At the LAK on r2SCAN geometries level, an In atom (bonded to 5 O; to 6 O without the defect; 2.87 Å from the defect) at interstitial H (charge -1; as H on metal; nearest metals Zn at 1.7 Å, In at 1.9 Å, Zn at 2.7 Å, In at 2.9 Å and Ga at 3.3 Å) in amorphous InGaZnO4 (remark: such values missed their lab check, which had only other elements; a learned potential made the glass; usually not the lowest form at this charge; includes a lasting rearrangement of the glass) shows a ¹¹⁵In quadrupolar coupling constant C_Q of 123 MHz.
At the PBE0-D3(BJ)//ωB97X-D3(BJ) level, the gas-phase DI process e⁻ + MoCl<sub>2</sub>(OH) → 2e⁻ + MoCl<sub>2</sub>⁺ + OH (remark: not checked against measurements) shows a thermodynamic threshold (T = 0 K) of 12.82 eV.
At the HSE06 level, a Sb substitutional on Ba in tetragonal barium titanium oxide in P4mm (with the pure elements as reservoirs) (remark: the perfect host is probably unstable at 0 K; not checked against measurements) shows a formation energy ΔE<sub>f</sub> with the Fermi level at the center of the bandgap of 3.68 eV, a favoured charge state with the Fermi energy at the middle of the band gap of 1 e, a formation energy at the VBM for charge state +3 of 0.75 eV and a formation energy at the VBM for charge state +1 of 2.00 eV.
At the ωB97M-V//ωB97X-D3(BJ) level, the reaction CHCl⁺(g) → CCl⁺(g) + H(g) (remark: not checked against measurements) shows a 0 K dissociation energy of 3.02 eV.
At the HSE06 on r2SCAN geometries level, a Ga atom (bonded to 5 O; 2.29 Å from the defect) at interstitial H (charge -1; as a hydroxyl; nearest metals Ga at 2.3 Å, Zn at 2.4 Å, Zn at 2.5 Å, Zn at 2.5 Å and In at 3.1 Å) in a-In–Ga–Zn–O with cation ratio In:Ga:Zn = 1:1:2 (remark: such values missed their lab check; a learned potential made the glass; it may ionize in a larger cell; metals trap two of the electrons, and in HSE06 such forms are almost never as stable as charge +1; the sign means little, as η is near 1) shows a C_Q(⁷¹Ga) of -15.0 MHz.
According to PW6B95-D3(BJ)//ωB97X-D3(BJ), the exchange reaction In(CH<sub>3</sub>)<sub>3</sub>(g) + Al(CH<sub>3</sub>)<sub>2</sub>Cl(g) → In(CH<sub>3</sub>)<sub>2</sub>Cl(g) + Al(CH<sub>3</sub>)<sub>3</sub>(g) (remark: not checked against measurements) has a ΔH<sub>r</sub>(T = 298 K) of 8.2 kJ/mol.
According to HSE06-D3(BJ)//r2SCAN+rVV10, the reaction O-[C6H15Si]* + HfCl4 → O-HfCl3* + [C6H15Si]Cl at a full inhibitor layer of butyl(dimethylamino)dimethylsilane (bound by SiMe2(nBu)(NMe2) + H* → SiC6H15* + C2H7N; 2.1 per nm²), less one molecule per cell, on amorphous SiO<sub>2</sub> surface with an OH density of 4.1 nm⁻² (1.45 nm² cell) (remark: not checked against measurements; one patch of a glass that a learned potential made; the slab has a lower form) has an E<sub>TS</sub> − E(separated reactants) of 0.47 eV, an activation barrier from the adsorbed state of 1.53 eV, a final-state energy with products adsorbed, relative to reactants at infinite separation of -0.69 eV and an energy of the separated products relative to the separated reactants of -0.21 eV.
According to HSE06 on r2SCAN+rVV10 geometries, a vacuum-separated Hf<sub>0.5</sub>Zr<sub>0.5</sub>O<sub>2</sub> (001) slab containing 6 cation planes and constructed from the non-centrosymmetric orthorhombic structure (space group Pca2_1) (polar axis c, Hf and Zr in alternate planes, 1×2 cell, with 3 × (OH⁻ added on the positive face and H⁺ added on the negative face) per 53 Å² cell) (remark: not checked against measurements; sensitive to the arrangement of H; the k-mesh can miss a band edge) has an ionisation energy E<sub>I</sub> on the P+ side of 7.92 eV, an ionization energy of the negative polar surface of 7.20 eV, a χ (P⁺ surface) of 2.46 eV, an EA of the negatively polarized surface of 1.74 eV and a theoretical E<sub>gap</sub> (counting any surface states) of 5.45 eV.
At the ωB97M-V without VV10//ωB97X-D3(BJ) level, gaseous CaMe (name: methylcalcium) (remark: not checked against measurements) shows an isotropic static electronic polarizability of 21.6 Å^3.
At the HSE06 level, a Co substitutional on Zr in monoclinic zirconium oxide (net spin 5 μB at charge +2 and 4 μB at charge +1) (remark: the same atoms are lower as another defect; the spin is unsure) shows a ΔQ in the one-dimensional configuration coordinate diagram (+2/+1) of 2.39 amu^½ Å and a maximum ionic displacement between the +2 and +1 charge states of 0.13 Å.
At the PBEsol (partly with r2SCAN force constants) + T-matrix and Boltzmann transport level, N on O's site in β-Ga2O3 in C2/m (threefold (two tetrahedral Ga neighbors) O site, neutral, 1 unpaired electron, 1e20 defects/cm³) (remark: the same calculation in r2SCAN missed its lab check; leaves out scattering by the defect's spin or reorientation; the longest shear waves are probably too slow) shows a ⟨τ<sub>ph</sub>-def⁻¹⟩ at 1 THz of 0.042 ns⁻¹.
According to transition-state theory on CCSD(T)//PBE0-D3(BJ), the gas-phase reaction Ga(OEt)3 → Ga(OH)(OEt)2 + C2H4 (remark: not checked against measurements) has a log10 k∞ (s⁻¹) at 200 °C of -14.9, a log10 k∞ (s⁻¹) at 300 °C of -9.8 and a log10 k∞ (s⁻¹) at 400 °C of -6.2.
According to r2SCAN+rVV10, Na single atom on divacancy-defective freestanding h-BN monolayer (at the transition state for passing through) has a sheet deformation energy of 0.88 eV.
According to r2SCAN ΔSCF on HSE06 geometries, a Si atom (bonded to 4 Si at 2.35 to 2.48 Å; 2.2 Å from the defect's centre; 7.6 Å into the Si from the interface) at a Si vacancy (charge -1; spin moment 1 μB; 8.8 Å into the Si from the interface) in a stack of SiO<sub>2</sub>/Si(001) stack (structure 3) (remark: atoms' shifts narrowly missed their lab check; one small model of the interface; the mean of any spin-split line; atoms move off their sites; the frozen core made Si's shifts 12% too large in test molecules) has a BE(Si 2p) − mean BE(Si 2p inside defect-free Si) of -0.48 eV.
According to r2SCAN+rVV10, bilayer HfS<sub>2</sub> (antiparallel, AbC AcB stacking) (under a vertical pressure of 4 GPa, sites lettered from the bottom, anions in capitals) (remark: not checked against measurements) has an interlayer distance between facing atomic planes of 2.724 Å, an electrostatic potential step Δφ across the slab (vacuum above minus below) of 28.4 mV, an ω<sub>shear</sub> (rigid layers) of 22.2 cm-1, a rigid-layer compressional mode frequency of 52.1 cm-1, an average electrostatic potential at the top-layer atoms relative to the bottom-layer atoms of 16.7 mV and a 2D electron density lost by the bottom layer to the top layer of -0.68 ×10¹² cm⁻².
At the LDA + Kubo-Greenwood on PBEsol geometries level, vacancies created by randomly removing Al atoms in Cu-Al compound CuAl in C2/m (12.0 per 100 lattice sites, or 24% of the Al sites, atoms at rest, averaged over directions) (remark: not checked against measurements; the lattice partly rebuilt itself on relaxing; a cell changed shape, which a film might not allow; not fully relaxed) shows a ρ<sub>res</sub> of 46.5 μΩ·cm and a residual electrical resistivity normalized by defect concentration of 3.9 μΩ cm per % of sites.
According to PBE0-D3(BJ)//ωB97X-D3(BJ), the gas-phase dissociative ionization e⁻ + AlMe2(NiPr2) → AlMe(NiPr2) + CH3⁺ + 2 e⁻ (remark: not checked against measurements) has a thermodynamic threshold (T = 0 K) of 13.39 eV.
According to HSE06 on r2SCAN+rVV10 geometries, the 4-layer hexagonal (4H) form of LaErO<sub>3</sub> (stress-free, space group P1) (remark: not checked against measurements; the 4H hexagonal cell is probably only metastable; the 4H hexagonal cell is partly reconstructed; the 4H hexagonal cell's phonons weren't tested; 4f levels left out) has a theoretical E<sub>gap</sub> of 4.93 eV.
According to CCSD(T)//ωB97X-D3(BJ), the gas-phase electron-impact dissociative ionization e + YCl<sub>2</sub>Br → YCl<sub>2</sub>⁺ + Br + 2e (remark: not checked against measurements) has a thermodynamic threshold (T = 0 K) of 11.28 eV.
According to ωB97M-V//ωB97X-D3(BJ), the gas-phase dissociative electron attachment e⁻ + MoOCl(OiPr) → MoCl(OiPr)⁻ + O (remark: not checked against measurements) has a thermodynamic threshold (T = 0 K) of 5.21 eV.
According to r2SCAN molecular dynamics, the silicon recoil atom in elemental silicon (Si) in Fd-3m (bonded to 4 Si, 144-atom cell at 0 K, kicked along [-0.46 -1 -0.53], 60° from pointing at a bonded neighbour, on a line that passes 0.8 Å from the Si atom 4.4 Å ahead) has a peak displacement of the struck atom (6.91 eV recoil) of 2.19 Å, a peak displacement of the struck atom (8.29 eV recoil) of 2.55 Å, a peak displacement of the struck atom (9.95 eV recoil) of 2.96 Å, a peak displacement of the struck atom (11.9 eV recoil) of 3.62 Å, a peak displacement of the struck atom (13.1 eV recoil) of 5.09 Å and a peak displacement of the struck atom (14.3 eV recoil) of 5.16 Å.
According to RPBE//r2SCAN+rVV10, Ni(111) + 6.4 H/nm² (adsorbed on the bare surface) (0.62 nm² cell) (remark: its electronic state is in doubt; r2SCAN+rVV10 missed its lab check on level shifts) has a φ of 4.97 eV and a work function change relative to the unmodified surface of 0.05 eV.
According to harmonic transition-state theory on optB88-vdW//rev-vdW-DF2, the O-transfer step from adsorbed CCHC(C)CH(C)O to the Ru(10-11) surface, CCHC(C)CH(C)O* → CCHC(C)CHC* + O* (remark: the same calculation in rev-vdW-DF2 missed its lab check on barriers) has a log10 of the forward rate constant in s⁻¹ at 200 °C of 11.0, a log10 of the forward rate constant in s⁻¹ at 300 °C of 11.4, a log10 of the forward rate constant in s⁻¹ at 400 °C of 11.7 and a 300 °C reverse rate constant per site at unit coverages, log10(k/s⁻¹) of -3.7.
According to HSE06, the Ba-Bi compound Ba<sub>2</sub>Bi<sub>3</sub> in Immm (r2SCAN structure, axes a < b < c) (remark: without dispersion, so weakly bound layers or chains may lie too far apart) has a ballistic-limit conductance per cross-sectional area, current crossing the (001) plane of 0.0573 ×10¹⁵ S/m², a ballistic-limit conductance per cross-sectional area, current crossing the (100) plane of 0.218 ×10¹⁵ S/m², a ballistic-limit conductance per cross-sectional area, current crossing the (010) plane of 0.437 ×10¹⁵ S/m², a ballistic-limit conductance per cross-sectional area, current crossing the (110) plane of 0.306 ×10¹⁵ S/m², a ballistic-limit conductance per cross-sectional area, current crossing the (101) plane of 0.200 ×10¹⁵ S/m² and a ballistic-limit conductance per cross-sectional area, current crossing the (011) plane of 0.350 ×10¹⁵ S/m².
According to r2SCAN, the (21-33) twin boundary in hcp Hf (remark: not checked against measurements; may depend on the cell's size) has a work of separation (W<sub>sep</sub>) of 3.32 J/m².
According to ωB97X-D3(BJ), gaseous GaMe2(CH2Ph)⁻ (doublet, anion of: (benzyl)dimethylgallium) has a shortest distance from the central gallium atom to a ligand carbon atom of 2.030 Å, a longest centre–ligand distance r<sub>max</sub>(Ga–C) of 2.080 Å, a smallest angle subtended at gallium by two bonded carbon atoms of 109 degrees and a widest angle at gallium between two Ga–C bonds of 111 degrees.
According to transition-state theory on PBEsol with r2SCAN+rVV10's prefactor, the Mo monomer on Cu(111) with a quarter of the first-layer atoms replaced by Zr (remark: not checked against measurements; the added element's arrangement is assumed; only a scale, as the barrier is under 3 kT) has a jump rate per path along the easiest diffusion direction at 25 °C of 1.5e+11 s⁻¹, a jump rate per path along the easiest diffusion direction at 100 °C of 2.4e+11 s⁻¹, a jump rate per path along the easiest diffusion direction at 250 °C of 4.2e+11 s⁻¹ and a jump rate per path along the easiest diffusion direction at 400 °C of 5.7e+11 s⁻¹.
According to PBE0-D3(BJ)//ωB97X-D3(BJ), ion-pair production in the gas phase (e + Rh(C<sub>2</sub>H<sub>4</sub>)(CO) → C<sub>2</sub>H<sub>4</sub>⁺ + Rh(CO)⁻ + e) (remark: not checked against measurements) has a thermodynamic threshold (T = 0 K) of 10.51 eV.
At the HSE06 on r2SCAN geometries level, an In atom (neighbours O at 2.06, 2.11, 2.12 and 2.24 Å; H at 1.81 Å; nearest metal Ga at 3.04 Å; 1.81 Å from the defect) at an O vacancy holding two H (charge +2; as one H on metal and a hydroxyl; the missing O was bonded to 3 In; nearest metals In at 1.9 Å, In at 2.1 Å, In at 2.3 Å, In at 3.1 Å and Ga at 3.3 Å) in a-In–Ga–Zn–O with cation ratio In:Ga:Zn = 2:1:1 (remark: such values missed their lab check, which had only other elements; a learned potential made the glass) shows a ¹¹⁵In quadrupolar coupling constant C_Q of 382 MHz and an EFG asymmetry parameter η of 0.45.
At the ωB97X-D3(BJ) level, gaseous Hf(NMe2)3(OH)⁻ (doublet, anion of: tris(dimethylamido)(hydroxo)hafnium) (remark: more diffuse functions might bind the anion more; the ion is at best metastable) shows a q<sub>Hirshfeld</sub>(Hf) of 0.43 e, an algebraically smallest sum of Hirshfeld atomic charges over one N(CH₃)₂ ligand of -0.43 e, a maximum Hirshfeld charge among the dimethylamido ligands of -0.33 e, a Hirshfeld charge on the hydroxyl group of -0.35 e, a Hf Hirshfeld spin population of 0.64 and a Hirshfeld spin population per dimethylamido ligand (lowest value) of 0.04.
According to rev-vdW-DF2 + harmonic transition-state theory, inward N diffusion at stepped Mo(321) (1.8 N atoms/nm², from its most stable site up to 2.15 Å deep to that 2.15 to 4.3 Å deep) has a log₁₀ k (T = 200 °C, k in s⁻¹) of -1.2, a log₁₀ k (T = 300 °C, k in s⁻¹) of 1.3 and a log₁₀ k (T = 400 °C, k in s⁻¹) of 3.0.
According to LC-ωPBE-D3(BJ)/SMD//B3LYP-D4, the attack of HF(aq) that breaks the Si–N bond of Si(NH2)3-NHSi(OH)3 (a cluster representing silicon nitride) (3 added explicit waters, c(etchant) = 1 mol/L, along the associative path) (remark: this method missed its lab check) has a Gibbs free energy of the third intermediate (adduct) relative to the separated reactants at 25 °C of -16.4 kJ/mol, a TS4 Gibbs energy ΔG referenced to the separate reactants at 25 °C (Si–N bond rupture) of -9.7 kJ/mol and a Gibbs free energy change from the separated reactants to the product complex at 25 °C of -92.3 kJ/mol.